According to r2SCAN+rVV10, CeH2Cl in P-3m1 has an electron effective mass of 10.00 electron masses. According to r2SCAN meta-GGA, orthorhombic Mg₁₃Sc₁₁ in Cmmm, no. 65 has a plasma frequency of 2.84 eV, a rms Fermi velocity of 3.02 ×10⁵ m/s, a resistivity times mean free path of 20.4 ×10⁻¹⁶ Ω m², a lowest plasma frequency of 2.56 eV, a highest plasma frequency of 3.16 eV and a resistivity times mean free path along best axis of 17.0 ×10⁻¹⁶ Ω m². According to r2SCAN meta-GGA, orthorhombic Zn₃Au₂Ca₃ in Cmcm, no. 63 has a mean Bader charge (Ca) of 1.38 e, a mean Bader charge (Au) of -1.44 e and a mean Bader charge (Zn) of -0.42 e. At the r2SCAN meta-GGA level, cubic Al₂₀V₂Eu in Fd3̄m, no. 227 shows an elastic constant (C11) of 180 GPa, an elastic constant (C12) of 56.4 GPa and an elastic constant (C44) of 74.0 GPa. At the HSE06 hybrid DFT level, trigonal Mn₂CaRb₃F₉ in P3̄m1, no. 164 shows a computed least direct gap of 5.51 eV. At the HSE06 hybrid DFT level, α-cesium molybdate in Pnma, no. 62 shows a computed band gap of 6.18 eV. At the r2SCAN meta-GGA level, rhombohedral Ag₃Na₂KP₂ in R3̄m, no. 166 shows a field gradient Vzz (K) of -0.25 ×10²¹ V/m², a field gradient's asymmetry (K) of 0.00, a quadrupole coupling size (K) of 0.370 MHz, a highest NQR line (K) of 0.185 MHz, a field gradient Vzz (Na) of -0.194 ×10²¹ V/m² and a field gradient's asymmetry (Na) of 0.00. According to r2SCAN meta-GGA, tetragonal RhNi₄Y₂As₃ in P4̄m2, no. 115 has a volume of 15.6 Å³ per atom. According to r2SCAN meta-GGA, monoclinic Pt₂Rh₅Ni₂ in C2/m, no. 12 has a site moments (Ni) of 1.04 μB and a site moments (Pt) of 0.34 μB. According to r2SCAN meta-GGA, orthorhombic Al₇Pd in Cmcm, no. 63 has a states at the Fermi level of 0.33 per eV per atom. According to r2SCAN meta-GGA, tetragonal Au₂CaSi₂ in I4/mmm, no. 139 has an absorption of a small sphere in water (400 to 700 nm) of 15 μm²/μm³ and an absorption of a small sphere in water (700 to 1350 nm) of 8.7 μm²/μm³. According to r2SCAN+U, NaCrPuO6 in C2/c has a mean Bader charge (Na) of 0.91 e, a mean Bader charge (Cr) of 2.18 e, a mean Bader charge (Pu) of 2.54 e and a mean Bader charge (O) of -0.94 e.